{"formula": "Pt(MeCp)Me3 adsorbed on Ru(0001), with a quarter layer of O in hcp hollows (2×2)", "case": "undissociated, 0.99 molecules/nm²", "xc": "vdW-DF2", "remark": "partly dissociated, with a bond stretched by over 18%", "min. d(C–Ru), adsorbate C to surface Ru [Å]": 2.37}